Compound, Case, Method, Remark, Result
a shorted capacitor of tetragonal (P4mm) PbTiO3 (001) between Pt(001) electrodes, "17 cation planes thick, ending in TiO2, fcc Pt strained to fit the film, abrupt single-domain model, with Hf in place of all the outermost cations at its top interface, polarized toward the top interface", r²SCAN+rVV10, not checked against measurements, "Pz(E = 0) of the mid-film structure 99.9 μC/cm2; electric displacement at the centre of the film 101.0 μC/cm2; perpendicular strain ε⊥ at the centre of the film, measured from bulk with the same in-plane lattice 1.4 %; average out-of-plane polar displacement of cations relative to anions in the bulk 0.41 Å"
a shorted capacitor of polar (Pca21) Hf0.5Zr0.5O2 (001) between TaN(001) electrodes, "8 cation planes thick, ordered alloy, rock-salt TaN strained to fit the film, abrupt single-domain model, polarization counted from cubic fluorite", r²SCAN+rVV10, not checked against measurements; the electrode is strained by up to 6.9%, "Pz(mid-film structure) − Pz(cubic fluorite) at zero field 50.1 μC/cm2; electric displacement at the centre of the film 49.2 μC/cm2; perpendicular strain ε⊥ at the centre of the film, measured from bulk with the same in-plane lattice 0.2 %"
"short-circuited Al/BaTiO3/Al heterostructure (tetragonal P4mm film, all layers (001)-oriented)", "16 cation planes thick, ending in TiO2 below and BaO above, fcc Al strained to fit the film, abrupt single-domain model, polarized toward the top interface, polarity named as it started", r²SCAN+rVV10, "not checked against measurements; the film lost most of its polarization as it relaxed; an electrode reconstructed; carriers spilled into the film in r2SCAN+rVV10, so barriers and fields reflect a pinned band edge, not the interface", Pz(E = 0) of the mid-film structure -0.5 μC/cm2
a shorted capacitor of polar (Pca21) Hf0.5Zr0.5O2 (001) between Mo(110) electrodes, "8 cation planes thick, ordered alloy, bcc Mo strained to fit the film, abrupt single-domain model, polarization counted from cubic fluorite, with 1/6 O removed for each outermost cation at its top interface, polarized away from the top interface", r²SCAN+rVV10, not checked against measurements, "Pz(mid-film structure) − Pz(cubic fluorite) at zero field 53.1 μC/cm2; electric displacement at the centre of the film 52.4 μC/cm2; perpendicular strain ε⊥ at the centre of the film, measured from bulk with the same in-plane lattice 0.0 %; average out-of-plane polar displacement of cations relative to anions in the bulk 0.29 Å"
a shorted capacitor of wurtzite AlN (0001) between Rh(111) electrodes, "8 cation planes thick, fcc Rh strained to fit the film, abrupt single-domain model", r²SCAN+rVV10, not checked against measurements, "out-of-plane zero-field polarization of the structure at the film center, relative to the layered hexagonal phase 134.9 μC/cm2; electric displacement at the centre of the film 134.7 μC/cm2; perpendicular strain ε⊥ at the centre of the film, measured from bulk with the same in-plane lattice -0.1 %; average out-of-plane polar displacement of cations relative to anions in the bulk 0.59 Å"
a shorted capacitor of polar (Pca21) Hf0.5Zr0.5O2 (001) between N-ended MoN(0001) electrodes, "8 cation planes thick, ordered alloy, NiAs-type MoN strained to fit the film, abrupt single-domain model, polarization counted from cubic fluorite", r²SCAN+rVV10, not checked against measurements; the electrode is strained by up to 8.1%; an electrode reconstructed, "Pz(mid-film structure) − Pz(cubic fluorite) at zero field 59.3 μC/cm2; electric displacement at the centre of the film 60.2 μC/cm2; perpendicular strain ε⊥ at the centre of the film, measured from bulk with the same in-plane lattice -0.4 %"
ferroelectric o-phase (Pca21) Hf0.5Zr0.5O2 (001) layer between two grounded Re (0001) contacts, "single-domain ordered-alloy slab with 8 cation planes, hexagonal close-packed rhenium strained to match it, abrupt contacts, P = 0 for cubic fluorite", r²SCAN+rVV10, not checked against measurements; the electrode is strained by up to 5.5%, "Pz(mid-film structure) − Pz(cubic fluorite) at zero field 61.5 μC/cm2; electric displacement at the centre of the film 63.1 μC/cm2; perpendicular strain ε⊥ at the centre of the film, measured from bulk with the same in-plane lattice -0.4 %"
short-circuited Ir(111)/ZrO2(111)/Ir(111) capacitor with the film in the ferroelectric Pca2_1 phase, "tFE = 6 cation layers, Ir (fcc) strained to the FE, abrupt interfaces, single domain, P referenced to Fm-3m fluorite", r²SCAN+rVV10, not checked against measurements, "Pz(mid-film structure) − Pz(cubic fluorite) at zero field 34.6 μC/cm2; electric displacement at the centre of the film 35.3 μC/cm2; perpendicular strain ε⊥ at the centre of the film, measured from bulk with the same in-plane lattice 0.0 %; average out-of-plane polar displacement of cations relative to anions in the bulk 0.17 Å"
short-circuited metal-ferroelectric-metal capacitor with (001)-oriented Pca21 Hf0.5Zr0.5O2 and RuAl(110) electrodes, "8-cation-plane slab with ordered cations, RuAl in the CsCl structure epitaxially strained to the slab, atomically abrupt contacts, no domain walls, zero of polarization at cubic fluorite", r²SCAN+rVV10, not checked against measurements, "Pz(mid-film structure) − Pz(cubic fluorite) at zero field 54.7 μC/cm2; electric displacement at the centre of the film 54.3 μC/cm2; perpendicular strain ε⊥ at the centre of the film, measured from bulk with the same in-plane lattice -0.1 %; average out-of-plane polar displacement of cations relative to anions in the bulk 0.29 Å"
short-circuited metal-ferroelectric-metal capacitor with (001)-oriented Pca21 HfO2 and RhAl(110) electrodes, "8 cation layers thick, CsCl-type RhAl strained to match the film, abrupt interfaces, single domain, polarization referenced to cubic fluorite", r²SCAN+rVV10, not checked against measurements, "Pz(mid-film structure) − Pz(cubic fluorite) at zero field 60.1 μC/cm2; electric displacement at the centre of the film 61.0 μC/cm2; perpendicular strain ε⊥ at the centre of the film, measured from bulk with the same in-plane lattice -0.3 %; average out-of-plane polar displacement of cations relative to anions in the bulk 0.29 Å"
short-circuited TiN(111)/Zn0.67Mg0.33O(0001)/TiN(111) capacitor with a wurtzite film and Ti-terminated electrodes, "single-domain film 8 cation planes thick, less abundant cation ordered in zigzag chains, TiN in the rock-salt structure strained to match the film", r²SCAN+rVV10, "not checked against measurements; the electrode is strained by up to 6.1%; an interface reacted; carriers spilled into the film in r2SCAN+rVV10, so barriers and fields reflect a pinned band edge, not the interface", "out-of-plane zero-field polarization of the structure at the film center, relative to the layered hexagonal phase 86.8 μC/cm2; electric displacement at the centre of the film 90.0 μC/cm2"
short-circuited Pt(111)/wurtzite GaN(0001)/Pt(111) capacitor, "monodomain ferroelectric 8 cation layers thick, fcc Pt constrained to its in-plane lattice, abrupt interfaces", r²SCAN+rVV10, not checked against measurements, "out-of-plane zero-field polarization of the structure at the film center, relative to the layered hexagonal phase 134.1 μC/cm2; electric displacement at the centre of the film 134.5 μC/cm2; perpendicular strain ε⊥ at the centre of the film, measured from bulk with the same in-plane lattice -0.1 %; average out-of-plane polar displacement of cations relative to anions in the bulk 0.64 Å"
a shorted capacitor of polar (Pca21) ZrO2 (111) between W(111) electrodes, "6 cation planes thick, bcc W strained to fit the film, abrupt single-domain model, polarization counted from cubic fluorite", r²SCAN+rVV10, not checked against measurements; the electrode is strained by up to 7.2%, "Pz(mid-film structure) − Pz(cubic fluorite) at zero field 34.8 μC/cm2; electric displacement at the centre of the film 35.4 μC/cm2; perpendicular strain ε⊥ at the centre of the film, measured from bulk with the same in-plane lattice -0.2 %"
a shorted capacitor of polar (Pca21) Hf0.5Zr0.5O2 (001) between Ta(110) electrodes, "8 cation planes thick, ordered alloy, bcc Ta strained to fit the film, abrupt single-domain model, polarization counted from cubic fluorite", r²SCAN+rVV10, not checked against measurements, "Pz(mid-film structure) − Pz(cubic fluorite) at zero field 59.2 μC/cm2; electric displacement at the centre of the film 60.1 μC/cm2; perpendicular strain ε⊥ at the centre of the film, measured from bulk with the same in-plane lattice -0.2 %; average out-of-plane polar displacement of cations relative to anions in the bulk 0.29 Å"
ferroelectric o-phase (Pca21) HfO2 (001) layer between two grounded Al (111) contacts, "tFE = 8 cation layers, Al (fcc) strained to the FE, abrupt interfaces, single domain, P referenced to Fm-3m fluorite", r²SCAN+rVV10, not checked against measurements; the electrode is strained by up to 7.3%, "Pz(mid-film structure) − Pz(cubic fluorite) at zero field 56.5 μC/cm2; electric displacement at the centre of the film 56.7 μC/cm2; perpendicular strain ε⊥ at the centre of the film, measured from bulk with the same in-plane lattice -0.1 %"
tetragonal-phase (P4mm) PbTiO3(001) with RuO2-terminated SrRuO3(001) top and bottom contacts shorted together, "17 cation planes thick, ending in PbO, cubic perovskite SrRuO3 strained to fit the film, abrupt single-domain model, with Sr in place of all the outermost cations at its top interface, polarized toward the top interface", r²SCAN+rVV10, "not checked against measurements; carriers spilled into the film in r2SCAN+rVV10, so barriers and fields reflect a pinned band edge, not the interface", Pz(E = 0) of the mid-film structure 53.4 μC/cm2; electric displacement at the centre of the film 50.6 μC/cm2
a shorted capacitor of wurtzite GaN (0001) between Ta(110) electrodes, "8 cation planes thick, bcc Ta strained to fit the film, single domain", r²SCAN+rVV10, "not checked against measurements; an interface reacted; carriers spilled into the film in r2SCAN+rVV10, so barriers and fields reflect a pinned band edge, not the interface", "out-of-plane zero-field polarization of the structure at the film center, relative to the layered hexagonal phase 137.1 μC/cm2; electric displacement at the centre of the film 141.3 μC/cm2"
a shorted capacitor of tetragonal (P4mm) KNbO3 (001) between Ir-ended IrAl(001) electrodes, "17 cation planes thick, ending in NbO2, CsCl-type IrAl strained to fit the film, abrupt single-domain model", r²SCAN+rVV10, "not checked against measurements; the electrode is strained by up to 6.1%; carriers spilled into the film in r2SCAN+rVV10, so barriers and fields reflect a pinned band edge, not the interface", Pz(E = 0) of the mid-film structure 28.8 μC/cm2
Pca2_1 HfO2(111) ferroelectric capacitor with Si-terminated CoSi2(111) electrodes under short-circuit boundary conditions, "film thickness 6 cation planes, fluorite-structured CoSi2 strained in-plane to match the film, atomically sharp interfaces, single-domain state, P measured from cubic fluorite", r²SCAN+rVV10, not checked against measurements; the electrode is strained by up to 5.3%, "Pz(mid-film structure) − Pz(cubic fluorite) at zero field 35.1 μC/cm2; electric displacement at the centre of the film 36.0 μC/cm2; perpendicular strain ε⊥ at the centre of the film, measured from bulk with the same in-plane lattice 0.1 %"
short-circuited CoSi2(111)/Al0.67Sc0.33N(0001)/CoSi2(111) capacitor with a wurtzite film and Si-terminated electrodes, "8 cation planes thick, ordered alloy with zigzag chains of the rarer cation, fluorite-type CoSi2 strained to fit the film, abrupt single-domain model", r²SCAN+rVV10, not checked against measurements; an electrode reconstructed, "out-of-plane zero-field polarization of the structure at the film center, relative to the layered hexagonal phase 107.2 μC/cm2; electric displacement at the centre of the film 107.7 μC/cm2; perpendicular strain ε⊥ at the centre of the film, measured from bulk with the same in-plane lattice 0.2 %"
a shorted capacitor of tetragonal (P4mm) KNbO3 (001) between TiC(001) electrodes, "17 cation planes thick, ending in NbO2, rock-salt TiC strained to fit the film, abrupt single-domain model", r²SCAN+rVV10, "not checked against measurements; the electrode is strained by up to 8.1%; carriers spilled into the film in r2SCAN+rVV10, so barriers and fields reflect a pinned band edge, not the interface", Pz(E = 0) of the mid-film structure 30.3 μC/cm2
ferroelectric o-phase (Pca21) Hf0.5Zr0.5O2 (001) layer between two grounded W (110) contacts, "8 cation layers thick, ordered alloy, bcc W strained to match the film, abrupt interfaces, single domain, polarization relative to cubic fluorite, 1/2 extra F per outermost cation at the top interface, P pointing away from that interface", r²SCAN+rVV10, not checked against measurements, "Pz(mid-film structure) − Pz(cubic fluorite) at zero field 60.3 μC/cm2; electric displacement at the centre of the film 61.4 μC/cm2; perpendicular strain ε⊥ at the centre of the film, measured from bulk with the same in-plane lattice -0.3 %; average out-of-plane polar displacement of cations relative to anions in the bulk 0.29 Å"
tetragonal-phase (P4mm) PbZr0.5Ti0.5O3(001) with SrO-terminated SrNbO3(001) top and bottom contacts shorted together, "17 cation planes thick, ending in (Zr,Ti)O2, ordered alloy, cubic perovskite SrNbO3 strained to fit the film, abrupt single-domain model", r²SCAN+rVV10, "not checked against measurements; carriers spilled into the film in r2SCAN+rVV10, so barriers and fields reflect a pinned band edge, not the interface", Pz(E = 0) of the mid-film structure 76.8 μC/cm2
NbN(110)/wz-AlN(0001)/NbN(110) stack in short circuit, "8 cation layers, mismatch taken up by straining the rock-salt NbN, abrupt interfaces, no domain walls", r²SCAN+rVV10, not checked against measurements, "out-of-plane zero-field polarization of the structure at the film center, relative to the layered hexagonal phase 132.9 μC/cm2; electric displacement at the centre of the film 131.2 μC/cm2; perpendicular strain ε⊥ at the centre of the film, measured from bulk with the same in-plane lattice -0.2 %; average out-of-plane polar displacement of cations relative to anions in the bulk 0.59 Å"